Calculated properties

[r2SCAN+rVV10] bare C54-phase TiSi₂(001), surface Ti atom (bonded to H and 8 Si, and to P of the adsorbate; level with the adsorbate-free surface's top heavy atom) beside reacted PH3 (split into PH2 (on Si and Ti) and H (on Si and Ti)), coverage 0.64 per nm² (remark: the thin slab distorts; the surface is metastable, as it has a lower form; other products may be lower): bonded Ti–H distance = 1.99 Å, smallest bonded Ti–Si distance = 2.58 Å, largest bonded Ti–Si distance = 3.06 Å, Ti(surface)-P(adsorbate) bond distance = 2.55 Å